The phosphorus interstitial in rhombohedral FOY was studied in DD-RSH-CAM (remark: a lower state may be missing; the host's gap may be too wide; this method missed its lab check), where its (3+/1+) thermodynamic transition level above the valence band edge equals 4.99 eV, its (3+/1+) thermodynamic transition level below the conduction band edge equals 3.53 eV, its (1+/1-) thermodynamic transition level above the valence band edge equals 5.16 eV, its (1+/1-) thermodynamic transition level below the conduction band edge equals 3.36 eV, its (1-/3-) thermodynamic transition level above the valence band edge equals 6.03 eV and its (1-/3-) thermodynamic transition level below the conduction band edge equals 2.49 eV. Within HSE06 hybrid DFT, As on N's site in beta-Si3N4 [P63/m] (on the N site with 3 Si neighbours at a mean 1.74 Å, net spin 1 μB at charge -1 and 0 μB at charge -2, in a metastable form at charge -2) (remark: one charge is never the lowest (negative U)) is found to have a (1-/2-) thermodynamic transition level above the valence band edge of 5.07 eV and a (1-/2-) thermodynamic transition level below the conduction band edge of 0.70 eV. Zirconium incorporated on the hafnium sublattice neighboring an oxygen monovacancy in monoclinic HfO2 (on the O site with 3 Hf neighbours at a mean 2.08 Å, net spin 1 μB at charge +1 and 0 μB at charge 0, in a metastable form at charge 0) was studied in r2SCAN meta-GGA (remark: this method missed its lab check), where its (1+/0) thermodynamic transition level above the valence band edge equals 3.36 eV and its (1+/0) thermodynamic transition level below the conduction band edge equals 1.23 eV. Within HSE06 (relaxed in HSE06), oxygen interstitial defect in amorphous In-Ga-Zn oxide of metal composition In:Ga:Zn = 4:1:1 (at a site where it rests at charge 0 as a peroxide ion, with O bonded to In at 2.10 Å, In at 2.37 Å, and O bonded to In at 2.23 Å, In at 2.28 Å) (remark: a learned potential made the glass; not checked against measurements, and a related check on crystals missed; one site in one model) is found to have a (0/2-) thermodynamic transition level above the valence band edge of 1.40 eV. B-site Bi substitutional in a freestanding hexagonal BN sheet was studied in rev-vdW-DF2 (remark: such values missed their lab check), where its (0/1-) thermodynamic transition level above the valence band edge equals 4.37 eV and its ε(0/-1) − E_vac equals -1.60 eV. Within HSE06 hybrid DFT, hydrogen incorporated on the tellurium sublattice in 2H-MoTe2 [P63/mmc] (remark: this method missed its lab check) is found to have a (1+/0) thermodynamic transition level above the valence band edge of 0.22 eV, a (1+/0) thermodynamic transition level below the conduction band edge of 0.98 eV, a (0/1-) thermodynamic transition level above the valence band edge of 0.71 eV and a (0/1-) thermodynamic transition level below the conduction band edge of 0.50 eV. Within HISS, an oxygen monovacancy neighboring a zinc monovacancy in monoclinic GaInO4Zn [P2/m] (with its cations ordered, on the O site with 2 Ga + 2 Zn neighbours at a mean 1.99 Å, net spin 0 μB at charge +2 and 1 μB at charge +1, in a metastable form at charge +1) (remark: one charge is never the lowest (negative U); this method missed its lab check) is found to have a (2+/1+) thermodynamic transition level above the valence band edge of 3.68 eV and a (2+/1+) thermodynamic transition level below the conduction band edge of 0.36 eV. Within r2SCAN+rVV10 + spin-orbit coupling, substitutional Zr at the N site in a freestanding β-ZrNCl monolayer (remark: the same atoms are lower as another defect; such values missed their lab check) is found to have a (2+/1+) thermodynamic transition level above the valence band edge of 1.00 eV, a (2+/1+) thermodynamic transition level below the conduction band edge of 1.19 eV and an ε(+2/+1) − E_vac of -5.95 eV. Within DD-r2SCAN, platinum incorporated on the silicon sublattice in 4H-CSi (on the hexagonal site of Si, net spin 2 μB at charge 0 and 3 μB at charge -1) (remark: the spin is unsure) is found to have a (0/1-) thermodynamic transition level above the valence band edge of 1.81 eV and a (0/1-) thermodynamic transition level below the conduction band edge of 1.70 eV. Within rev-vdW-DF2, Mo-site Y in free-standing 2H-MoS2 single layer (remark: such values missed their lab check) is found to have a (1-/2-) thermodynamic transition level above the valence band edge of 1.83 eV, a (1-/2-) thermodynamic transition level below the conduction band edge of -0.10 eV and an ε(-1/-2) − E_vac of -4.33 eV. Within dielectric-dependent range-separated hybrid r2SCAN, Cu_Zr in free-standing monolayer 1T-ZrS2 (remark: such values missed their lab check) is found to have a (2+/1+) thermodynamic transition level above the valence band edge of 0.46 eV, a (2+/1+) thermodynamic transition level below the conduction band edge of 2.40 eV, an ε(+2/+1) − E_vac of -7.05 eV, a (1+/0) thermodynamic transition level above the valence band edge of 1.25 eV, a (1+/0) thermodynamic transition level below the conduction band edge of 1.61 eV and an ε(+1/0) − E_vac of -6.26 eV. The arsenic interstitial in alpha-Ga2O3 [R-3c] was studied in r2SCAN with HSE06 band edges + a hydrogenic model with r2SCAN's band mass (remark: a lower state may be missing; the host's gap may be too narrow), where its (1+/0) thermodynamic transition level above the valence band edge equals 4.62 eV and its (1+/0) thermodynamic transition level below the conduction band edge equals 0.02 eV. Bismuth incorporated on the hafnium sublattice in orthorhombic HfO4Zr [Cmmm] was studied in r2SCAN with HSE06 band edges (remark: spin-orbit coupling matters here, and is left out; the host's gap may be too narrow; this method missed its lab check), where its (1+/1-) thermodynamic transition level above the valence band edge equals 1.89 eV and its (1+/1-) thermodynamic transition level below the conduction band edge equals 3.41 eV. Ag_Sn in free-standing monolayer 1T-SnS2 was studied in dielectric-dependent range-separated hybrid r2SCAN (remark: the same atoms are lower as another defect; such values missed their lab check), where its (1+/0) thermodynamic transition level above the valence band edge equals 1.24 eV, its (1+/0) thermodynamic transition level below the conduction band edge equals 2.35 eV and its ε(+1/0) − E_vac equals -6.79 eV. Within r2SCAN+rVV10 + spin-orbit coupling, intralayer S interstitial in free-standing monolayer 2H-WS2 (remark: the same atoms are lower as another defect; such values missed their lab check) is found to have a (2+/1+) thermodynamic transition level above the valence band edge of -0.69 eV, a (2+/1+) thermodynamic transition level below the conduction band edge of 2.40 eV, an ε(+2/+1) − E_vac of -6.41 eV, a (1+/0) thermodynamic transition level above the valence band edge of 0.14 eV, a (1+/0) thermodynamic transition level below the conduction band edge of 1.57 eV and an ε(+1/0) − E_vac of -5.58 eV. Within DD-r2SCAN, Mg on C's site in C [Fd-3m] (in its lowest form at each charge) is found to have a (0/1-) thermodynamic transition level above the valence band edge of 2.25 eV, a pressure coefficient of the (0/-1) transition level relative to the valence band maximum of 1 meV/GPa and a d(E_C − E_T)/dp, 0/-1 level of 4 meV/GPa. Within r2SCAN+rVV10 + spin-orbit coupling, vacant Zr site in free-standing monolayer 1T-ZrSe2 (remark: one charge is never the lowest in HSE06 (negative U); such values missed their lab check) is found to have a (0/1-) thermodynamic transition level above the valence band edge of 0.68 eV, a (0/1-) thermodynamic transition level below the conduction band edge of 0.00 eV, an ε(0/-1) − E_vac of -5.15 eV, a (1-/2-) thermodynamic transition level above the valence band edge of 0.40 eV, a (1-/2-) thermodynamic transition level below the conduction band edge of 0.28 eV and an ε(-1/-2) − E_vac of -5.43 eV. Within DD-RSH-CAM, the fluorine interstitial in monoclinic O3W [P21/c] (remark: a lower state may be missing; this method missed its lab check) is found to have a (1+/1-) thermodynamic transition level above the valence band edge of 2.40 eV and a (1+/1-) thermodynamic transition level below the conduction band edge of 1.47 eV. isolated hafnium adatom on an unsupported 2H-WSe2 monolayer was studied in r2SCAN+rVV10 + spin-orbit coupling (remark: the same atoms are lower as another defect; such values missed their lab check), where its (1+/0) thermodynamic transition level above the valence band edge equals 0.79 eV, its (1+/0) thermodynamic transition level below the conduction band edge equals 0.62 eV, its ε(+1/0) − E_vac equals -4.30 eV, its (0/1-) thermodynamic transition level above the valence band edge equals 1.66 eV, its (0/1-) thermodynamic transition level below the conduction band edge equals -0.25 eV and its ε(0/-1) − E_vac equals -3.43 eV. Within HSE06 hybrid DFT, an aluminum substitutional neighboring a monovacancy in Si-I (net spin 2 μB at charge -1 and 1 μB at charge -2) (remark: the spin is unsure; it has rearranged away from the named sites) is found to have a (1-/2-) thermodynamic transition level above the valence band edge of 0.89 eV and a (1-/2-) thermodynamic transition level below the conduction band edge of 0.25 eV. Within HSE06 hybrid DFT, N on O's site in amorphous In-Ga-Zn oxide (In:Ga:Zn = 2:1:1) (at an O site originally bonded to In at 2.10 Å, In at 2.17 Å, In at 2.19 Å, In at 2.38 Å) (remark: a learned potential made the glass; not checked against measurements, and a related check on crystals missed; one site in one model; includes a lasting rearrangement of the glass) is found to have a (1+/1-) thermodynamic transition level above the valence band edge of 1.42 eV. An iridium substitutional in diamond-cubic Ge (net spin 0 μB at charge +1 and 1 μB at charge 0) was studied in HISS (remark: this method missed its lab check), where its (1+/0) thermodynamic transition level above the valence band edge equals 0.38 eV and its (1+/0) thermodynamic transition level below the conduction band edge equals 0.68 eV. S atom adsorbed on the surface of a freestanding 1T-HfS2 monolayer was studied in r2SCAN+rVV10 + spin-orbit coupling (remark: one charge is never the lowest in HSE06 (negative U); such values missed their lab check), where its (0/1-) thermodynamic transition level above the valence band edge equals 2.20 eV, its (0/1-) thermodynamic transition level below the conduction band edge equals -0.64 eV, its ε(0/-1) − E_vac equals -4.44 eV, its (1-/2-) thermodynamic transition level above the valence band edge equals 1.20 eV, its (1-/2-) thermodynamic transition level below the conduction band edge equals 0.37 eV and its ε(-1/-2) − E_vac equals -5.44 eV. vacant S site in free-standing monolayer 1T-PtS2 was studied in HSE06 hybrid DFT (remark: the defect holds the carrier little better than the perfect sheet does; such values missed their lab check), where its (1-/2-) thermodynamic transition level above the valence band edge equals 3.09 eV, its (1-/2-) thermodynamic transition level below the conduction band edge equals -0.40 eV and its ε(-1/-2) − E_vac equals -3.93 eV.